{"compound": "AlHfC2", "space_group": "P4/mmm", "system": "-2.4% [001] uniaxial strain", "method": "HSE", "lowest optical phonon at the zone centre (negative if imaginary) [cm⁻¹]": 196.9}
{"compound": "Zr2TaRu6Sn3", "space_group": "Cmmm", "method": "r²SCAN", "density of states within about 0.4 eV of the Fermi level [states/eV per atom]": 0.486}
{"compound": "KLiO", "space_group": "F-43m", "method": "DFT-LDA", "remark": "without LO-TO splitting", "top optical phonon [cm⁻¹]": 332}
{"compound": "LiTeO3F", "space_group": "C2/m", "method": "rVV10", "bulk modulus [GPa]": 22}
{"compound": "LiKRbAs", "space_group": "P2_1/m", "method": "MACE-MPA-0 (machine-learned potential)", "shear modulus (Hill average) [GPa]": 6.81, "Young's modulus (Hill average) [GPa]": 17.78, "Poisson's ratio (Hill average)": 0.305, "longitudinal speed of sound in a polycrystal [km/s]": 3.044, "transverse speed of sound in a polycrystal [km/s]": 1.613, "elastic Debye temperature [K]": 167.8}
{"compound": "AlSb", "space_group": "F-43m", "system": "-2.4% biaxial strain in the (001) plane", "method": "rSCAN", "calculated smallest direct gap [eV]": 2.074, "experiment": "unstrained AlSb (zincblende, F-43m): smallest direct gap 2.3 eV (295 K, critical point E0, electroreflectance)"}
{"compound": "NiCoAu10", "space_group": "I4/mmm", "method": "PET-OMat-S (machine-learned potential)", "remark": "not the ground state", "elastic constant C44 [GPa]": 21.48, "Poisson's ratio (Hill average)": 0.449, "longitudinal speed of sound in a polycrystal [km/s]": 3.008, "transverse speed of sound in a polycrystal [km/s]": 0.915, "elastic Debye temperature [K]": 121.2}
{"compound": "ZnMnIn2F6", "space_group": "Fm-3m", "system": "biaxially strained by +2% in the (110) plane", "method": "OFR2", "largest spin moment on one atom [μB]": 4.570}
{"compound": "paraguanajuatite (bismuth(III) selenide)", "system": "under uniaxial strain of -4.5% in the [0001] direction, other dimensions fixed", "method": "r2SCAN+D3(BJ)", "energy relative to the unstrained cell [meV/atom]": 8.274, "uniaxial stress, positive in tension [GPa]": -2.250}
{"compound": "ZrTiC2", "space_group": "P4/mmm", "method": "WC", "volume [Å³ per atom]": 12}
{"compound": "ZrSc2N2", "space_group": "R-3m", "method": "GGA-PBEsol", "remark": "without LO-TO splitting", "top optical phonon [cm⁻¹]": 525}
{"compound": "TiNbNi2Zn2", "space_group": "P-3m1", "method": "HSEsol+SOC", "calculated band gap [eV]": 0.0}
{"compound": "Ni4ScHfSi4", "space_group": "Cmmm", "method": "PET-OMAD-S (machine-learned potential)", "volume [Å³ per atom]": 13}
{"compound": "V2SnO6", "space_group": "C2/c", "method": "PET-OMAD-S (machine-learned potential)", "bulk modulus [GPa]": 104}
{"compound": "Hf3CN2", "space_group": "Immm", "system": "on the lattice of Hf3BN2", "method": "r²SCAN", "density of states within about 0.2 eV of the Fermi level [states/eV per atom]": 0.253}
{"compound": "LiNa2N9", "space_group": "C2/m", "method": "vdW-DF2", "mean electron mass [electron masses]": 1.58}
{"compound": "PtSnHfSe6", "space_group": "R3", "system": "biaxially strained by +1.2% in the (0001) plane", "method": "vdW-DF3-opt2", "energy relative to the unstrained cell [meV/atom]": 1.934, "mean in-plane stress, positive in tension [GPa]": 1.197}
{"compound": "HIrS2", "space_group": "P3m1", "method": "GGA-PBEsol", "remark": "without LO-TO splitting", "top optical phonon [cm⁻¹]": 2359}
{"compound": "BAl3N2As2", "space_group": "P3m1", "method": "HSE", "calculated band gap [eV]": 0.0}
{"compound": "Ti2NbV2Fe", "space_group": "C2/m", "system": "-4.5% biaxial strain in the (100) plane", "method": "r²SCAN", "lowest optical phonon at the zone centre (negative if imaginary) [cm⁻¹]": 121.6}
{"compound": "Cu2LuLaO2Te2", "space_group": "P4mm", "method": "GGA-PBEsol", "remark": "doubtful", "static permittivity": 21}
{"compound": "Pt2B", "space_group": "P6_3/mmc", "system": "biaxially strained by +2.25% in the (0001) plane", "method": "GGA-PBEsol", "volume [Å³ per atom]": 13}
{"compound": "CuPt-type AgPd", "method": "BEEF-vdW", "volume [Å³ per atom]": 17}
{"compound": "Mo2V", "space_group": "I4/mmm", "method": "PET-OMAD-S (machine-learned potential)", "volume [Å³ per atom]": 14}
{"compound": "CdMgSSe", "space_group": "Pmc2_1", "method": "r2SCAN+D3(BJ)", "energy of formation [eV per atom]": -1.2}
{"compound": "Zn4Mg2S5Se", "space_group": "P3m1", "method": "MACE-MPA-0 (machine-learned potential)", "volume [Å³ per atom]": 22}
{"compound": "ordered Sr0.75Ca0.25O2", "space_group": "P2", "method": "mTASK", "remark": "doubtful", "hole mass (harmonic mean over directions) [m_e]": 1.851}
{"compound": "Hf3BC3", "space_group": "P4/mmm", "method": "HSE", "volume [Å³ per atom]": 12}
{"compound": "SnBaK4Se2Te2", "space_group": "Pm", "method": "mBEEF", "volume [Å³ per atom]": 45}
{"compound": "NbW3TiC5", "space_group": "P3m1", "method": "GGA-PBEsol", "bulk modulus [GPa]": 339}
{"compound": "ordered Mg0.25Zn0.75O", "space_group": "Cmmm", "method": "DFT-LDA", "volume [Å³ per atom]": 9}
{"compound": "Cs3KAg2P2", "space_group": "Pm", "method": "r2SCAN+D3(BJ)-ATM", "hole mass (harmonic mean over directions) [m_e]": 1.702}